formula, system, functional, remark, in-plane optical dielectric constant (perpendicular to c), ion-clamped dielectric constant parallel to c
In-substituted wurtzite GaN (33.3% cation-site substitution), "(0001) epitaxial film, +2% biaxial strain, alloy modeled by one Ga32In16N48 SQS", r2SCAN+rVV10, this method missed its lab check, 6.37, 6.43
wurtzite Al0.67Sc0.33N with compensating vacancies on 2.08% of the cation sites and compensating vacancies on 2.08% of the N sites, "stress-free, one quasi-random Al31Sc16N47 cell", LDA, the same calculation in r2SCAN+rVV10 missed its lab check, 5.45, 5.82